Crystal & Space group & Method & Shear modulus [GPa] & Young's modulus [GPa] \\
\hline
marcasite-type RuP2 & Pnnm & DFT (r2SCAN) & 152 & 365 \\